Calculated properties

RPBE predicts that interstitial N at the Σ7 (321)[-111] symmetric tilt grain boundary in CsCl-type RuAl (A = 1.00 nm² per solute) (remark: not checked against measurements) has a segregation energy from an interstitial site in bulk RuAl (negative if bound) (most stable site) of -0.70 eV.
RPBE gives C in an interstitial site at the commensurate RuAl(110)/TaN(0001) interface, TaN in the WC-type structure with Ta termination (area per solute 1.51 nm², supercell with 6:10 surface cells, rotation angle 24.7°, in-plane strains in TaN of 1.6% and -0.5%) (remark: not checked against measurements; an idealized interface, with no sites tried inside the TaN) a segregation energy from an interstitial site in bulk RuAl (negative if bound) (most stable site) of -1.23 eV.